DFT results

We ran spin-polarized r²SCAN+rVV10 on geometries relaxed without spin on a zero-bias junction of FE ZrO2(001) (Pca2_1) with Ti-terminated TiN(111) on both sides (8 cation planes thick, rock-salt TiN strained to fit the film, abrupt single-domain model, polarization counted from cubic fluorite, with 1/2 O removed and 1/2 F added for each outermost cation at its top interface, polarized toward the top interface) (remark: the same calculation in HSE06 missed its lab check) and found that its electron barrier (interface that the polarization points away from) is 0.85 eV, its electron barrier (interface that the polarization points toward) is 0.69 eV, its hole barrier (interface that the polarization points away from) is 3.59 eV and its hole barrier (interface that the polarization points toward) is 3.75 eV.

We ran PBEsol on r²SCAN+rVV10 geometries on a zero-bias junction of FE Hf0.5Zr0.5O2(001) (Pca2_1) with Ti-terminated TiN(111) on both sides (N = 8 cation planes, ordered alloy, strained rock-salt TiN fitted to the film, atomically sharp single-domain model, polarization referenced to cubic fluorite, 1/2 O removed for every outermost cation at the top interface, polarization directed away from the top interface) (remark: the same calculation in HSE06 missed its lab check; the film became distorted at an interface) and found that its electron barrier (interface that the polarization points toward) is 0.33 eV.